## Sc<sub>6</sub>O in P-31m, (0001) surface, terminated by 3 Sc, with O beneath
DFT (r2SCAN) results
tensile surface stress τ averaged over in-plane directions: 1.0 N/m

## SbSiTe3 in R-3, (10-14) surface, ending in Te over Te, Sb and Si
r²SCAN+rVV10 results
tensile surface stress τ averaged over in-plane directions: 0.3 N/m

## TlScMo<sub>2</sub>O<sub>8</sub> in P-3m1, (0001) surface, terminated by half a plane of Tl, with O beneath
DFT (r2SCAN) results
tensile surface stress τ averaged over in-plane directions: -0.1 N/m

## C49 HfSi2 in Cmcm, (001) surface, ending in HfSi2 over HfSi2
DFT (r2SCAN) results
tensile surface stress τ averaged over in-plane directions: 2.0 N/m

## HoS in Fm-3m, (110) surface, ending in HoS over HoS
DFT (r2SCAN) results
tensile surface stress τ averaged over in-plane directions: 1.4 N/m

## příbramite (CuSbSe2) in Pnma, (001) surface, ending in CuSe over Se
r²SCAN+rVV10 results
tensile surface stress τ averaged over in-plane directions: -0.9 N/m

## Cd<sub>3</sub>Te<sub>2</sub>Se in Cc, (010) surface, Cd<sub>2</sub>TeSe-terminated, with Cd beneath
r²SCAN+rVV10 results
tensile surface stress τ averaged over in-plane directions: 0.2 N/m

## LaMg<sub>2</sub>Ni<sub>2</sub> in C2/m, (010) surface, LaMg<sub>2</sub>Ni<sub>2</sub>-terminated, with LaMg<sub>2</sub>Ni<sub>2</sub> beneath
DFT (r2SCAN) results
tensile surface stress τ averaged over in-plane directions: 1.0 N/m

## EuAuIn<sub>4</sub> in Cmcm, (010) surface, terminated by half a plane of In, with In beneath
DFT (r2SCAN) results
tensile surface stress τ averaged over in-plane directions: 0.8 N/m

## Ag<sub>2</sub>MgSnSe<sub>4</sub> in I-42m, (001) surface, terminated by half a plane of Ag, with 2 Se beneath
r²SCAN+rVV10 results
tensile surface stress τ averaged over in-plane directions: 0.2 N/m

## HfCo<sub>3</sub>B<sub>2</sub> in P6/mmm, (10-11) surface, terminated by half a plane of Co, with B beneath
DFT (r2SCAN) results
tensile surface stress τ averaged over in-plane directions: 1.9 N/m

## Cu2CdSnTe3S in Cm, (010) surface, ending in half a plane of Te over Cu
r²SCAN+rVV10 results
tensile surface stress τ averaged over in-plane directions: 0.1 N/m